Formula	Symmetry	System	Theory	Result
Na₂(NO₂)(NO₃)	P1, #1	-	DFT-r2SCAN	calculated minimum vertical gap between the valence and conduction bands 3.06 eV
CuTaO2I2	Cmcm	-	DFT-HSE06	calculated minimum vertical gap between the valence and conduction bands 0.70 eV
CsLuO₂	R-3m, #166	-	DFT-HSE06	calculated minimum vertical gap between the valence and conduction bands 4.11 eV
KSnSb	P6₃mc, #186	-	DFT-HSE06	calculated minimum vertical gap between the valence and conduction bands 0.78 eV
LiTlBaMgF₆	F-43m, #216	-	DFT-HSE06	calculated minimum vertical gap between the valence and conduction bands 6.61 eV; crystal density 5.94 g/cm3; E_compound − E_competing phases 19 meV atom⁻¹
dolomite-type BaTi(BO₃)₂	-	-	r²SCAN+rVV10	calculated minimum vertical gap between the valence and conduction bands 2.92 eV
K₂RuSbO₆	P23, #195	-	DFT-r2SCAN	calculated minimum vertical gap between the valence and conduction bands 1.17 eV
Fe₃AlO₆	Ima2, #46	-	DFT-r2SCAN	calculated minimum vertical gap between the valence and conduction bands 0.45 eV
BaMnNH	P4/nmm, #129	-	DFT-r2SCAN	calculated minimum vertical gap between the valence and conduction bands 1.07 eV
MoBrCl₃	Immm, #71	-	HSEsol	calculated minimum vertical gap between the valence and conduction bands 1.18 eV; crystal density 3.56 g/cm3; E_compound − E_competing phases 29 meV atom⁻¹
NiMnF6	Fm-3m	-	DFT-HSE06	calculated minimum vertical gap between the valence and conduction bands 4.39 eV; crystal density 3.48 g/cm3
Ga₂Hf₅O₁₃	Cm, #8	treated as non-magnetic	DFT-PBE	calculated minimum vertical gap between the valence and conduction bands 3.20 eV